LaTeO3F [P-1]
functional: r²SCAN
low-frequency dielectric constant: 8.9

MgLaNS [P4/mmm]
functional: PET-OMat-S+D3(BJ) (machine-learned potential)
bulk modulus K: 97 GPa